reaction Mo((CH3)3CN)2(NH3)* → Mo((CH3)3CN)(NH3)* + (CH3)3CN* on Mo/N-terminated β-Mo2N(001) by rev-vdW-DF2 (remark: the program warned about an electronic state) -> molybdenum-nitrogen distance in the activated complex (bond being broken) 2.83 Å, magnitude of the imaginary frequency at the transition state in the rigid-slab approximation 121 cm^-1, transition-state net Bader charge of the adsorbate -0.85 e, ΔE_ZPE‡ for the forward reaction -0.02 eV